Crystal	Symmetry	Theory	Remark	Result
Mg$_8$Ni$_2$Pt	C2/m	r²SCAN	-	volume per atom 17.7 Å³ per atom
C$_{22}$H$_{30}$N$_{12}$O$_8$Zn	P-1	HSE06	-	calculated E$_{gap}$ 4.45 eV
Mg$_2$CuAu$_4$	I4/mmm	r²SCAN	-	bare plasma frequency ω$_{pl}$ 6.40 eV; Fermi velocity v$_F$ (rms) 10.6 ×10⁵ m/s; ρ$_0$ × λ 13.6 ×10⁻¹⁶ Ω m²; plasma frequency along the direction where it is lowest 6.06 eV; maximum Drude plasma frequency 6.56 eV; product of bulk resistivity and mean free path (ρ$_{0λ}$) along the optimal axis 13.0 ×10⁻¹⁶ Ω m²
Sr$_4$AlIrO$_8$	P2$_1$/c	r²SCAN	-	electronic density of states at the Fermi level N(E$_F$) 0.19 per eV per atom
C4H5ON2Br	P-1	r²SCAN+rVV10	-	absolute value of the nuclear quadrupole coupling constant of bromine 590 MHz; Br NQR frequency ν$_{NQR}$ (highest line) 295 MHz
Pd$_3$Se$_2$S	P4$_2$/mbc	r²SCAN shifted to the HSE06 gap	-	ordinary index n$_o$ at 589 nm (E ⊥ c) 4.96; refractive index n in the crystallographic c direction at λ = 589 nm 5.00
YCu2Zn4	I4/mmm	r²SCAN	-	number of 4d electrons per yttrium atom in filled states 3.0; Y 4d-band center vs. E$_F$ (occupied states) -2.67 eV; number of 3d electrons per copper atom in filled states 9.8; Cu 3d-band center vs. E$_F$ (occupied states) -3.12 eV; number of 3d electrons per zinc atom in filled states 10; Zn 3d-band center vs. E$_F$ (occupied states) -7.72 eV
Mg$_2$Rh$_6$N	Fm-3m	r²SCAN	-	reflectance (λ = 450 nm) 50 %; reflectance (λ = 550 nm) 58 %; reflectance (λ = 633 nm) 73 %; reflectance (λ = 650 nm) 75 %
BaPt$_2$In$_2$	P4/nmm	r²SCAN	-	D$_{calc}$ 10.2 g cm⁻³
CaReO$_4$I	C2/m	r²SCAN+rVV10	-	E$_{form}$ -2.08 eV atom⁻¹
NaCr$_2$PaO$_8$	I-4m2	r²SCAN	-	effective mass of electrons 3.20 m0
SrLaCoMnO$_6$	Cm	r²SCAN+U	-	energy offset ΔE to the next same-spin valence band 0.01 eV
C$_{12}$H$_{14}$N$_2$O$_2$S	P2$_1$	r²SCAN+rVV10	-	energy separation between the two highest valence bands 0.00 eV
Mn2Ga2Ge	C2/m	r²SCAN	-	Mn-3d N(E$_F$) per eV per Mn atom 0.49; Ga-4s N(E$_F$) per eV per Ga atom 0.043; Ga-4p N(E$_F$) per eV per Ga atom 0.15; Ge-4s N(E$_F$) per eV per Ge atom 0.038; Ge-4p N(E$_F$) per eV per Ge atom 0.19
Sc4NiZn3	P4/mmm	r²SCAN	-	Im ε$_{inter}$ at ħω = 3 eV 12; Im ε$_{inter}$ at ħω = 5 eV 8.6
ScCrO$_3$	P2$_1$3	r²SCAN+U	-	Sc-site V$_{zz}$ -0.31 ×10²¹ V/m²; Sc quadrupolar asymmetry parameter η$_Q$ 0.24; absolute value of the nuclear quadrupole coupling constant of scandium 1.67 MHz; Sc NQR frequency ν$_{NQR}$ (highest line) 0.356 MHz; Cr-site V$_{zz}$ -0.80 ×10²¹ V/m²; Cr quadrupolar asymmetry parameter η$_Q$ 0.10
Ca$_3$Pd$_3$Ga$_8$	C2/m	r²SCAN	-	ε′(633 nm) -6.8; optical dielectric constant (imaginary part, 633 nm) 24
Y$_2$PtZn$_3$	Pmm2	r²SCAN	-	stiffness coefficient c$_{44}$ 34.3 GPa; stiffness coefficient c$_{55}$ 34.7 GPa; stiffness coefficient c$_{66}$ 39.0 GPa
SrSc$_2$Pt$_9$	R-3m	r²SCAN	-	wavelength at the reflectance minimum 410 nm; R$_{min}$ at the reflectivity dip 57 %
Sc$_6$Sn$_2$As	P-62m	r²SCAN	-	average atomic basin volume of scandium from Bader analysis 14.5 Å^3; average atomic basin volume of tin from Bader analysis 40.5 Å^3; average atomic basin volume of arsenic from Bader analysis 33.5 Å^3
Sc$_2$ZrCo	Cmcm	r²SCAN	metallic, and in good metals electrons carry most of the heat	Pugh's ductility index (B/G) 2.58; speed of sound (longitudinal) 4.90 km/s; shear-wave speed c$_s$ 2.48 km/s; mean acoustic wave velocity 2.78 km/s; T$_D$ 304 K; minimum lattice thermal conductivity 0.74 W m⁻¹ K⁻¹
C$_5$H$_{12}$N$_2$S	C2/c	r²SCAN+rVV10	-	effective mass of electrons 3.50 m0
Cs3TlTh2Te6	C2/m	r²SCAN+rVV10 shifted to the HSE06 gap	-	n(589 nm) at 31° from c 2.64; n (E ∥ b, λ = 589 nm) 3.01; refractive index at 589 nm for light polarized at 49° to a 3.28
BaPmAgTe$_3$	Cmcm	r²SCAN+rVV10	-	Ag-site V$_{zz}$ 1.52 ×10²¹ V/m²; Ag quadrupolar asymmetry parameter η$_Q$ 0.76; Ba-site V$_{zz}$ -2.98 ×10²¹ V/m²; Ba quadrupolar asymmetry parameter η$_Q$ 0.06; absolute value of the nuclear quadrupole coupling constant of barium 17.0 MHz; Ba NQR frequency ν$_{NQR}$ (highest line) 8.52 MHz